Computed values

formula & symmetry & case & functional & substitution energy [eV] \\
\hline
HfNi$_{2}$Si$_{2}$ & #139 & copper atom occupying a silicon lattice site (CuSi), 1 in 10 & PBEsol & 1.94 \\
Ag$_{3}$Al$_{5}$ & #115 & cadmium atom occupying a silver lattice site (CdAg) (next to 4 Ag and 8 Al), 1 in 12 & r²SCAN+SOC & 0.40 \\